* monoclinic C14H16N2O6Zn (space group P21/c): r2SCAN+rVV10 elastic constant (C46) -1.3 GPa
* orthorhombic C5H9EuN2O8 (space group C2221): r2SCAN+rVV10 density 2.36 g/cm³
* Ba3CuFe2O9 (space group C2/m): r2SCAN+U energy of formation -1.92 eV per atom
* monoclinic Tl5PaTe5 (space group C2/m): r2SCAN+rVV10 nearest neighbours (Pa–Te) 2.94 Å, nearest neighbours (Tl–Te) 3.26 Å
* orthorhombic Y6PdZn5 (space group Immm): r²SCAN interband ε2 (0.5 eV) 59, interband ε2 (0.75 eV) 33, interband ε2 (1 eV) 23, interband ε2 (1.25 eV) 17, interband ε2 (1.5 eV) 16, interband ε2 (2 eV) 14
* orthorhombic BaLaCuTe3 (space group Pnma): r2SCAN + spin-orbit coupling valence spin splitting 0.00 meV, valence spin splitting coefficient α 0.00 eV Å, conduction spin splitting 0.00 meV, conduction spin splitting coefficient α 0.00 eV Å
* La5AlTe4 (space group I4/m): r2SCAN+rVV10 mean Bader basin volume (La) 25.4 Å³, mean Bader basin volume (Al) 40.2 Å³, mean Bader basin volume (Te) 42.7 Å³
* orthorhombic La4PtGa3 (space group Pmm2): r²SCAN unscreened plasma energy of free electrons 2.21 eV, least unscreened plasma energy over polarisations 1.69 eV, lowest plasmon 12.27 eV, plasmonic quality −ε1/ε2 at 633 nm 0.13, sunlight absorbed by an opaque piece 43 %, daylight through a 10 nm film 26 %
* cubic TiFePtGa (space group F-43m): r2SCAN + spin-orbit coupling magnetic anisotropy constant -2.73 MJ/m³, magnetic anisotropy energy -0.95 meV per magnetic atom
* tetragonal La14ZnIn (space group P4/mmm): r²SCAN electrons per atom (filled shells, La 5d) 2.3, band centre from the Fermi level (filled shells, La 5d) -0.92 eV, electrons per atom (filled shells, La 4f) 0.1, band centre from the Fermi level (filled shells, La 4f) -0.61 eV, electrons per atom (filled shells, Zn 3d) 10, band centre from the Fermi level (filled shells, Zn 3d) -6.66 eV
* triclinic Na2ZnU2(C2O4)6·4H2O (space group P-1): r2SCAN+U bulk over shear modulus 2.14, longitudinal sound speed 4.53 km/s, transverse sound speed 2.43 km/s, mean sound speed 2.72 km/s, Debye temperature 363 K, minimum lattice thermal conductivity 1.1 W/(m K)
* TlNiPuF6 (space group P-31c): r2SCAN+U volume 18.7 Å³ per atom
* tetragonal TmCuAs2 (space group P4/nmm): r²SCAN interband ε2 (3 eV) 13, interband ε2 (5 eV) 8.1
* monoclinic Ba4O3F2 (space group C2/m): r²SCAN hydrostatic bulk modulus 51.9 GPa
* orthorhombic Ni8AlAs2 (space group Immm): r²SCAN mean Bader basin volume (Ni) 11.8 Å³, mean Bader basin volume (Al) 5.1 Å³, mean Bader basin volume (As) 14.3 Å³
* monoclinic La2Ni6ZnGe (space group C2/m): r²SCAN interband ε2 (3 eV) 10, interband ε2 (5 eV) 6.9